DFT results

Ag3CuPd2Sn2 (Pm) by PET-OMat-S (machine-learned potential) => lowest optical phonon at the zone centre (negative if imaginary) 60.04 cm⁻¹
ClPPbSn (R3m, No. 160) by PBEsol => lowest optical phonon at the zone centre (negative if imaginary) 69.63 cm⁻¹